| crystal | case | functional | remark | result |
|---|---|---|---|---|
| amorphous Ga-Zn oxide (Ga:Zn = 2:1) | O atom (neighbours Ga at 1.84 Å (which has 4 O), Ga at 1.88 Å (3 O), Zn at 1.94 Å (4 O); 2.94 Å from the defect) at an O vacancy (charge 0; the missing O was bonded to 3 Ga; nearest metals Ga at 1.4 Å, Ga at 1.9 Å, Ga at 2.7 Å, Zn at 3.2 Å and Ga at 3.5 Å) | LAK on r2SCAN geometries | such values missed their lab check; a learned potential made the glass | quadrupole coupling C_Q of ¹⁷O 4.40 MHz; field-gradient asymmetry η 0.33 |
| amorphous Ga-Zn oxide (Ga:Zn = 5:1) | O atom (bonded to 3 Ga; 3.46 Å from the defect) at interstitial H (charge -1; as H on metal; nearest metals Ga at 1.6 Å, Ga at 2.7 Å, Ga at 3.2 Å, Ga at 3.2 Å and Zn at 3.4 Å) | HSE06 on r2SCAN geometries | such values missed their lab check; a learned potential made the glass; usually not the lowest form at this charge; includes a lasting rearrangement of the glass; the sign means little, as η is near 1 | quadrupole coupling C_Q of ¹⁷O -4.06 MHz |
| Ga₂O₃ with an amorphous structure | O atom (bonded to 4 Ga at 1.88 to 2.25 Å), defect-free, quenched sample 6 | HSE06 on r2SCAN geometries | such values missed their lab check; a learned potential made the glass | quadrupole coupling C_Q of ¹⁷O 3.53 MHz |
| amorphous In-Ga-Zn-O (In:Ga:Zn = 10:1:1) | O atom (bonded to 3 In and 1 Ga; 2.75 Å from the defect) at an O vacancy holding one H (charge +1; as H on metal; the missing O was bonded to 2 Ga and 1 Zn; nearest metals Ga at 1.8 Å, Zn at 1.9 Å, Ga at 2.8 Å, Ga at 3.2 Å and In at 3.5 Å) | LAK on r2SCAN geometries | such values missed their lab check; a learned potential made the glass | quadrupole coupling C_Q of ¹⁷O -2.48 MHz |
| amorphous InGaO_x (In/Ga = 2/1) | O atom (bonded to 1 In and 2 Ga; 3.85 Å from the defect) at an O vacancy holding one H (charge +1; as H on metal; the missing O was bonded to 1 In and 2 Ga; nearest metals Ga at 1.8 Å, Ga at 2.0 Å, In at 2.6 Å, In at 3.3 Å and In at 3.3 Å) | LAK on r2SCAN geometries | such values missed their lab check; a learned potential made the glass | quadrupole coupling C_Q of ¹⁷O 5.20 MHz |
| amorphous GaZnO_x (Ga/Zn = 1/2) | O atom (bonded to 2 Ga and 1 Zn; 3.41 Å from the defect) at an O vacancy (charge +2; the missing O was bonded to 1 Ga and 2 Zn; nearest metals Zn at 1.9 Å, Ga at 2.2 Å, Zn at 2.6 Å, Ga at 3.2 Å and Ga at 3.9 Å) | r2SCAN | such values missed their lab check; a learned potential made the glass; includes a lasting rearrangement of the glass | quadrupole coupling C_Q of ¹⁷O 4.85 MHz; field-gradient asymmetry η 0.29 |
| amorphous InGaO_x (In/Ga = 1/5) | O atom (bonded to 1 In and 2 Ga at 1.86 to 2.09 Å), defect-free, quenched sample 3 | r2SCAN | such values missed their lab check; a learned potential made the glass | quadrupole coupling C_Q of ¹⁷O 6.99 MHz; field-gradient asymmetry η 0.68 |
| amorphous InGaO_x (In/Ga = 1/2) | O atom (bonded to 1 In and 2 Ga at 1.83 to 2.17 Å), defect-free, quenched sample 6 | HSE06 on r2SCAN geometries | such values missed their lab check; a learned potential made the glass | quadrupole coupling C_Q of ¹⁷O -5.88 MHz |
| amorphous In-Ga-Zn oxide (In:Ga:Zn = 5:1:3) | O atom (bonded to 1 Ga and 2 Zn; 2.64 Å from the defect) at an O vacancy (charge +2; the missing O was bonded to 2 In and 2 Zn; nearest metals In at 2.3 Å, In at 2.5 Å, Zn at 2.5 Å, Zn at 2.7 Å and Zn at 2.8 Å) | r2SCAN | such values missed their lab check; a learned potential made the glass; includes a lasting rearrangement of the glass | quadrupole coupling C_Q of ¹⁷O -2.70 MHz; field-gradient asymmetry η 0.78 |
| amorphous In-Ga-Zn-O (In:Ga:Zn = 3:1:2) | O atom (bonded to 3 In and 1 Ga; 3.10 Å from the defect) at an O vacancy (charge 0; the missing O was bonded to 1 In and 2 Zn; nearest metals Zn at 1.7 Å, Zn at 1.8 Å, In at 1.8 Å, In at 3.2 Å and Ga at 3.5 Å) | HSE06 on r2SCAN geometries | such values missed their lab check; a learned potential made the glass | quadrupole coupling C_Q of ¹⁷O 2.91 MHz |
| amorphous In-Ga-Zn-O (In:Ga:Zn = 3:1:1) | O atom (bonded to 3 In at 2.00 to 2.07 Å), defect-free, quenched sample 7 | HSE06 on r2SCAN geometries | such values missed their lab check; a learned potential made the glass | quadrupole coupling C_Q of ¹⁷O 5.55 MHz |
| amorphous In-Ga oxide (In:Ga = 3:1) | O atom (bonded to 4 In; 2.82 Å from the defect) at an O vacancy holding two H (charge +2; as one H on metal and a hydroxyl; the missing O was bonded to 4 In; nearest metals In at 2.2 Å, In at 2.2 Å, In at 2.2 Å, In at 2.7 Å and In at 3.8 Å) | LAK on r2SCAN geometries | such values missed their lab check; a learned potential made the glass | quadrupole coupling C_Q of ¹⁷O -3.02 MHz |
| amorphous In-Ga-Zn oxide (In:Ga:Zn = 2:3:1) | O atom (bonded to 3 In and 1 Zn at 1.98 to 2.33 Å), defect-free, quenched sample 8 | r2SCAN | such values missed their lab check; a learned potential made the glass | quadrupole coupling C_Q of ¹⁷O 3.09 MHz; field-gradient asymmetry η 0.89 |
| amorphous InGaO_x (In/Ga = 1/1) | O atom (bonded to 3 In and 1 Ga; 2.36 Å from the defect) at an O vacancy (charge +2; the missing O was bonded to 1 In and 2 Ga; nearest metals Ga at 2.2 Å, Ga at 2.3 Å, In at 2.5 Å, Ga at 2.8 Å and Ga at 3.6 Å) | HSE06 on r2SCAN geometries | such values missed their lab check; a learned potential made the glass; the sign means little, as η is near 1 | quadrupole coupling C_Q of ¹⁷O -3.56 MHz |
| amorphous In-Ga-Zn-O (In:Ga:Zn = 1:4:1) | O atom (bonded to 1 In and 2 Ga; 2.98 Å from the defect) at an O vacancy (charge 0; the missing O was bonded to 1 In, 1 Ga and 1 Zn; nearest metals Ga at 1.5 Å, In at 1.6 Å, Zn at 2.2 Å, Ga at 3.3 Å and Ga at 3.6 Å) | r2SCAN | such values missed their lab check; a learned potential made the glass | quadrupole coupling C_Q of ¹⁷O 5.38 MHz; field-gradient asymmetry η 0.47 |
| amorphous In-Ga-Zn-O (In:Ga:Zn = 1:1:4) | O atom (bonded to 1 In and 3 Zn; 3.90 Å from the defect) at an O vacancy with one H 3.6 Å away (charge -1; as H on metal; the missing O was bonded to 2 In and 2 Zn; the metals nearest to the vacant site are In at 1.8 Å, In at 2.1 Å, Zn at 2.3 Å, Zn at 2.4 Å and In at 3.5 Å) | r2SCAN | such values missed their lab check; a learned potential made the glass; it may ionize in a larger cell; metals trap two of the electrons, and in HSE06 such forms are almost never as stable as charge +1 | quadrupole coupling C_Q of ¹⁷O 2.28 MHz; field-gradient asymmetry η 0.26 |
| amorphous In-Ga-Zn oxide (In:Ga:Zn = 1:3:6) | O atom (bonded to 2 Ga and 1 Zn; 3.95 Å from the defect) at an O vacancy with one H 2.3 Å away (charge -1; as H on metal; the missing O was bonded to 1 Ga and 3 Zn; the metals nearest to the vacant site are Ga at 1.5 Å, Zn at 1.7 Å, Zn at 1.7 Å, Zn at 2.6 Å and In at 3.4 Å) | HSE06 on r2SCAN geometries | such values missed their lab check; a learned potential made the glass; metals trap two of the electrons, and in HSE06 such forms are almost never as stable as charge +1 | quadrupole coupling C_Q of ¹⁷O 4.61 MHz |
| amorphous In-Ga-Zn-O (In:Ga:Zn = 2:1:3) | O atom (bonded to 1 In, 1 Ga and 2 Zn; 2.76 Å from the defect) at an O vacancy (charge 0; the missing O was bonded to 2 In and 1 Zn; nearest metals Zn at 1.3 Å, In at 2.1 Å, In at 2.2 Å, Ga at 2.9 Å and Ga at 3.0 Å) | r2SCAN | such values missed their lab check; a learned potential made the glass; the sign means little, as η is near 1 | quadrupole coupling C_Q of ¹⁷O 4.28 MHz; field-gradient asymmetry η 0.91 |
| amorphous In-Ga-Zn-O (In:Ga:Zn = 4:1:1) | O atom (bonded to 4 In at 2.07 to 2.36 Å), defect-free, quenched sample 5 | HSE06 on r2SCAN geometries | such values missed their lab check; a learned potential made the glass | quadrupole coupling C_Q of ¹⁷O 2.87 MHz |
| amorphous In-Zn oxide (In:Zn = 5:1) | O atom (bonded to 3 In and 1 Zn; 1.92 Å from the defect) at an O vacancy (charge +2; the missing O was bonded to 4 In; nearest metals In at 1.8 Å, In at 2.4 Å, In at 2.9 Å, In at 3.0 Å and Zn at 3.2 Å) | HSE06 on r2SCAN geometries | such values missed their lab check; a learned potential made the glass | quadrupole coupling C_Q of ¹⁷O 3.29 MHz |
| amorphous In-Ga-Zn oxide (In:Ga:Zn = 5:1:6) | O atom (bonded to 1 Ga and 2 Zn; 3.44 Å from the defect) at interstitial H (charge -1; as a hydroxyl; nearest metals Zn at 2.4 Å, Zn at 2.4 Å, In at 2.6 Å, In at 2.7 Å and Ga at 3.1 Å) | LAK on r2SCAN geometries | such values missed their lab check; a learned potential made the glass; it may ionize in a larger cell; metals trap two of the electrons, and in HSE06 such forms are almost never as stable as charge +1 | quadrupole coupling C_Q of ¹⁷O 3.09 MHz |
| amorphous InZnO_x (In/Zn = 2/1) | O atom (bonded to 1 In and 3 Zn at 1.93 to 2.15 Å), defect-free, quenched sample 3 | r2SCAN | such values missed their lab check; a learned potential made the glass | quadrupole coupling C_Q of ¹⁷O -1.49 MHz; field-gradient asymmetry η 0.22 |
| amorphous Ga-Zn oxide (Ga:Zn = 1:1) | O atom (bonded to 1 Ga and 2 Zn; 3.03 Å from the defect) at interstitial H (charge +1; as a hydroxyl; nearest metals Zn at 2.4 Å, Zn at 2.4 Å, Zn at 2.6 Å, Ga at 2.7 Å and Zn at 2.7 Å) | LAK on r2SCAN geometries | such values missed their lab check; a learned potential made the glass; includes a lasting rearrangement of the glass | quadrupole coupling C_Q of ¹⁷O 3.41 MHz |
| amorphous In-Ga-Zn-O (In:Ga:Zn = 3:2:1) | O atom (bonded to 1 In, 1 Ga and 1 Zn; 3.00 Å from the defect) at interstitial H (charge -1; as a hydroxyl; nearest metals Ga at 2.5 Å, Ga at 2.6 Å, Ga at 2.6 Å, In at 2.8 Å and In at 2.8 Å) | HSE06 on r2SCAN geometries | such values missed their lab check; a learned potential made the glass; it may ionize in a larger cell; metals trap two of the electrons, and in HSE06 such forms are almost never as stable as charge +1; includes a lasting rearrangement of the glass | quadrupole coupling C_Q of ¹⁷O 6.68 MHz |
| low-density non-crystalline InGaZnO₄ (mass density 4.75 g/cm³) | O atom (bonded to 2 In and 1 Zn; 3.56 Å from the defect) at an O vacancy (charge +2; the missing O was bonded to 2 In and 1 Ga; nearest metals Ga at 2.1 Å, In at 2.3 Å, In at 3.2 Å, In at 3.2 Å and Zn at 4.0 Å) | LAK on r2SCAN geometries | such values missed their lab check; a learned potential made the glass; includes a lasting rearrangement of the glass | quadrupole coupling C_Q of ¹⁷O 3.31 MHz |
| amorphous In-Ga-Zn-O (In:Ga:Zn = 1:2:1) | O atom (bonded to 1 In and 2 Ga; 3.69 Å from the defect) at an O vacancy (charge 0; the missing O was bonded to 1 In, 1 Ga and 1 Zn; nearest metals In at 1.3 Å, Ga at 1.7 Å, Zn at 3.2 Å, In at 3.4 Å and Zn at 3.5 Å) | LAK on r2SCAN geometries | such values missed their lab check; a learned potential made the glass; includes a lasting rearrangement of the glass | quadrupole coupling C_Q of ¹⁷O 4.55 MHz |
| amorphous InZnO_x (In/Zn = 1/1) | O atom (bonded to 2 In and 2 Zn at 1.98 to 2.20 Å), defect-free, quenched sample 6 | r2SCAN | such values missed their lab check; a learned potential made the glass | quadrupole coupling C_Q of ¹⁷O 3.71 MHz; field-gradient asymmetry η 0.44 |
| amorphous In-Ga-Zn-O (In:Ga:Zn = 2:1:2) | O atom (bonded to 3 In and 1 Zn at 2.09 to 2.49 Å), defect-free, quenched sample 6 | r2SCAN | such values missed their lab check; a learned potential made the glass | quadrupole coupling C_Q of ¹⁷O 4.76 MHz; field-gradient asymmetry η 0.25 |
| amorphous Ga-Zn oxide (Ga:Zn = 1:5) | O atom (bonded to 4 Zn; 3.12 Å from the defect) at an O vacancy holding one H (charge +1; as H on metal; the missing O was bonded to 5 Zn; nearest metals Zn at 1.9 Å, Zn at 2.3 Å, Zn at 2.3 Å, Zn at 2.4 Å and Zn at 2.7 Å) | HSE06 on r2SCAN geometries | such values missed their lab check; a learned potential made the glass | quadrupole coupling C_Q of ¹⁷O 3.13 MHz |
| In₂O₃ with an amorphous structure | O atom (bonded to 4 In; 2.78 Å from the defect) at an O vacancy (charge +2; the missing O was bonded to 4 In; nearest metals In at 2.1 Å, In at 2.3 Å, In at 2.6 Å, In at 2.7 Å and In at 3.3 Å) | LAK on r2SCAN geometries | such values missed their lab check; a learned potential made the glass | quadrupole coupling C_Q of ¹⁷O 2.78 MHz |